{"compound": "AlFeZr4", "space_group": "P4/mcc", "method": "DFT (r2SCAN)", "field gradient Vzz (Zr) [×10²¹ V/m²]": 6.89, "field gradient's asymmetry (Zr)": 0.55, "quadrupole coupling size (Zr) [MHz]": 29.3, "highest NQR line (Zr) [MHz]": 8.35, "field gradient Vzz (Fe) [×10²¹ V/m²]": -3.86, "field gradient's asymmetry (Fe)": 0.00}